Computed values

Task: estimate the r²SCAN result for CoZnGe (Fddd).
Answer: bulk modulus B 128 GPa